Y3LuO3S3 (Pm) by r²SCAN (remark: doubtful: it includes the strain energy of another functional's geometry) → E_form -3.09 eV per atom
(10-10) PbCdSSe surface (P63mc), t_film = 10.7 Å by LDA → calculated direct band gap 1.359 eV
Hf5CN4 (I4/m) by PBE → electronic DOS in a window of about ±0.4 eV centered on the Fermi energy 0.279 states/eV per atom
TaTi3Si4 (Pmmm), Al substituting for Si (site 1 of 2), 1 in 16 by PBEsol → electronic DOS in a window of about ±0.4 eV centered on the Fermi energy 0.582 states/eV per atom
wurtzite BeO (P63mc) by MACE-MPA-0 (machine-learned potential) → E_form -2.88 eV per atom [observed: formation enthalpy -608 kJ/mol (298 K)]
(010) Ge2SiN4 surface (P21/m), t_film = 7.5 Å by PBE → electron affinity χ 4.82 eV
rutile SnO2 (P42/mnm), (100) surface, 4.8 Å film by HSE06@PBE → electron affinity χ 6.10 eV [observed: SnO2 (P42/mnm): electron affinity 4.8 eV]
(010) NbW2Mo3 surface (Amm2), t_film = 6.8 Å by MACE-MPA-0 (machine-learned potential) → surface energy per unit area 2.96 J m-2
(010) PtPd3Ni2Si3 surface (Amm2), t_film = 5.3 Å by PBEsol → surface energy per unit area 2.14 J m-2
(100) In2GaP3 surface (Imm2), t_film = 6.0 Å by PBE+D3(BJ) → calculated band gap Eg 0.51 eV
GaAl2As3 (Imm2) by HSE06@PBE → calculated band gap Eg 1.94 eV
Ba3GeO5 (I4/mcm) by rigid-ion Morse (force field) → atomic volume 17.6 Å3/atom
(11-20) CdHgSeTe surface (R3m), t_film = 9.1 Å by PBE → electron affinity χ 4.36 eV
(100) AgIn surface (C2/m), t_film = 12.0 Å by WC → work function Φ 4.19 eV
NaCl-type cadmium telluride by PBEsol+D3 (remark: doubtful) → electronic DOS in a window of about ±0.4 eV centered on the Fermi energy 0.366 states/eV per atom
GaAlN2 (Pmc21), Ge substituting for Ga, 1 in 8 by PBE → calculated largest eigenvalue gap in the neighborhood of the Fermi level 2.610 eV, calculated energy of the lowest unoccupied state relative to the highest occupied state 0.000 eV